[DD-RSH-CAM] hexagonal molybdenum ditelluride, Zn interstitial (Znᵢ) (remark: a further charge may be stable; a lower state may be missing; this method missed its lab check): maximum stable charge state, q_max = 2 e, minimum stable charge state = 0.00 e
[rev-vdW-DF2] substitutional C at the Ti site 1.8 Å below the Si-terminated C54-TiSi₂(111) surface, unit cell with a < b < c, C leaves the site during geometry optimization (remark: this method missed its lab check on pure metals; the clean surface is partly reconstructed): substitutional incorporation energy (C supplied by gaseous CH₄ minus 2 H₂, displaced Ti going to crystalline Ti) = 5.01 eV
[HSE06 ΔSCF on r2SCAN+rVV10 geometries] clean GaN(10-10), O atom (in ClMoO2; bonded to Mo) of the adsorbed product of the step MoO2Cl2 → MoO2Cl* + Cl*, θ = 1.01 nm⁻² (remark: its lab check passed, but had no case like this; the product may have lower forms; less sure, as electrons probably drifted into a level that the hole pulls down): O 1s binding energy (referenced to the vacuum level of the adsorbate-free surface, calibrated to one measured line) = 536.17 eV
[BEEF-vdW on rescaled rev-vdW-DF2 geometries] subsurface interstitial H under the Si-terminated MnP-type RhSi(011) surface, axes b < a < c, 1.3 H atoms/nm², most stable site up to 2.15 Å deep (remark: the same calculation in rev-vdW-DF2 missed its lab check on pure metals): ΔE_abs for ½ H₂(g) → H(abs) (exothermic negative) = 0.79 eV, energy relative to the adsorbed state H* = 0.84 eV
[ωB97M-V//ωB97X-D3(BJ)] gaseous CHFBr2, name: dibromofluoromethane (remark: not checked against measurements): adiabatic ionization energy (rearranged cation) = 10.30 eV, adiabatic EA (anion relaxes to weakly associated fragments) = 1.02 eV
[PBEsol (partly with r2SCAN force constants) + T-matrix and Boltzmann transport] c-indium oxide, C substitutional on O (C_O), q = +4, C relaxed off-site to a vacancy–interstitial-like geometry, no electron–phonon scattering, defect density 1e20 cm⁻³ (remark: the same calculation in r2SCAN missed its lab check on dopants that give free carriers; the change in the bonds probably reaches beyond the atoms calculated; rough, as an atom is too loosely held to be harmonic): κL (300 K, defect mass perturbation only) = 12.8 W m⁻¹ K⁻¹
[ωB97M-V//ωB97X-D3(BJ)] gaseous Rh(Me-amd)⁺, cation of: (N,N'-dimethylacetamidinato)rhodium: ground-state spin multiplicity (2S + 1) = 2
[HISS] oxygen vacancy with 2 incorporated hydrogen atoms near the interface of amorphous Al₂O₃ on amorphous In₃GaZn₂O₈, in the amorphous Al₂O₃, 0.4 Å away from interface 1 (remark: one site in one model; one charge is only metastable; the passivant doesn't stay bonded at the defect; the same calculation in HSE06 missed its lab check): Fermi level above the amorphous In₃GaZn₂O₈ VBM at which charge states +4 and +3 have equal formation energy = 5.49 eV, Fermi level above the amorphous In₃GaZn₂O₈ VBM at which charge states +4 and +2 have equal formation energy = 3.28 eV